Computed values

According to GGA-PBEsol, orthorhombic Ru<sub>3</sub>Co (Pmm2, no. 25) has a magnetic moment of 0.08 μB/atom.